Crystal; System; Functional; Distance from the P atom to its nearest neighbour, F (charge +5) [Å]; Distance from the P atom to its nearest neighbour, F (charge +3) [Å]; Distance from the P atom to its nearest neighbour, F (charge +1) [Å]; Distance from the P atom to its nearest neighbour, F (charge 0) [Å]; Distance from the P atom to its nearest neighbour, F (charge -1) [Å]; Distance from the P atom to its nearest neighbour, Y (charge -3) [Å]
beta-yttrium(III) fluoride; phosphorus interstitial; HSE06; 1.59; 1.64; 1.77; 1.76; 1.72; 2.73